DFT results

Hf$_{4}$CoNi$_{3}$Ge$_{4}$ (No. 121) ((001) plane strained biaxially by +1%) was studied in r2SCAN, where its average volume per atom equals 15.4 Å³/atom.

Within r2SCAN, NiAlSn (No. 107) is found to have an average volume per atom of 17.1 Å³/atom.

Within PET-OMat-S (machine-learned potential), In$_{2}$Ga$_{3}$P$_{4}$Sb (No. 8) (uniaxial [010] strain of -2.4%) is found to have an average volume per atom of 24.3 Å³/atom.

MnGeS3 (Cmcm) was studied in PBEsol, where its average volume per atom equals 17.0 Å³/atom.

TaNb$_{3}$Ni$_{8}$Cu$_{4}$ (No. 42) (at 10 GPa) was studied in PET-OMat-S (machine-learned potential), where its average volume per atom equals 12.1 Å³/atom.

BaSrZr2O6 (Pmma) (Pmma order with 33% unlike pairs) was studied in MACE-MPA-0 (machine-learned potential), where its average volume per atom equals 14.9 Å³/atom.

BeAs$_{2}$ (No. 15) was studied in r2SCAN, where its average volume per atom equals 18.9 Å³/atom.

Pt3Pd2Cu (P-3m1) (at 3 GPa) was studied in PBEsol, where its average volume per atom equals 14.1 Å³/atom.